First-principles data

Crystal; Space group; Method; Formation energy per atom [eV per atom]
CuPt; #51; SevenNet-l3i5 (machine-learned potential); -0.12
CoAu₂Cu₃Sn₆; #156; PBEsol; -0.13